DFT results

Compound; Space group; System; Theory; Result
KNa11; P6/mmm, No. 191; -; r²SCAN; electronic density of states at the Fermi level N(EF) 0.46 per eV per atom
Bi6WO12; R-3, No. 148; -; r²SCAN; "n(Bi 6s) per atom summed over filled states 1.7; barycentre of the filled part of the Bi 6s band referenced to the valence band edge Ev -8.10 eV; n(Bi 6p) per atom summed over filled states 1.3; barycentre of the filled part of the Bi 6p band referenced to the valence band edge Ev -3.61 eV; n(W 5d) per atom summed over filled states 3.1; barycentre of the filled part of the W 5d band referenced to the valence band edge Ev -4.45 eV"
Na2Ba6Ru2V2O17; P63/mmc; -; r²SCAN; "n(Ba 5p) per atom summed over filled states 5.9; barycentre of the filled part of the Ba 5p band referenced to the valence band edge Ev -11.52 eV; n(Ru 4d) per atom summed over filled states 5.6; barycentre of the filled part of the Ru 4d band referenced to the valence band edge Ev -4.11 eV; n(V 3d) per atom summed over filled states 3.0; barycentre of the filled part of the V 3d band referenced to the valence band edge Ev -4.15 eV"
Ag2TcF7; C2/c, No. 15; -; r²SCAN; avg. spin mag. moment per Tc (own + induced) 2 μ_B
Mn3Ni3Sn2; R3m, No. 160; Mössbauer signal from 119Sn nuclei; r²SCAN; mean isomer shift δ with respect to CaSnO3 or SnO2 1.34 mm/s
LiBiAs2O7; C2, No. 5; -; r2SCAN shifted to the HSE06 gap + spin-orbit coupling; "direct optical absorption onset E_onset at 1 μm⁻¹ 4.02 eV; calculated absorption onset energy minus bandgap 0.04 eV; direct optical absorption onset E_onset at 10 μm⁻¹ 4.30 eV; coefficient of direct absorption for 589 nm light 0.00 per μm; theoretical maximum power conversion efficiency of a 0.5 μm thick solar cell from direct absorption 0.0 %"
Sr8RhAgAu2; P2/m; -; r²SCAN; mean atomic volume 41 Å³/atom
C8H7BrO; Cc; -; r2SCAN+rVV10; stiffness coefficient c46 -0.7 GPa